When Cs3(B12H12)Br in No. 166 is calculated with DFT (r2SCAN), the net magnetization is 0.0 μB per atom.

When LaI3 in P63/mmc is calculated with HSE06+D3, the net magnetization is 0.0 μB per atom.

We ran HSE06+D3 on Hg3AsTe4I in No. 186 and found that its net magnetization is 0.0 μB per atom.

We ran r2SCAN+U on FeCr2O6 in No. 136 and found that its net magnetization is 0.2 μB per atom.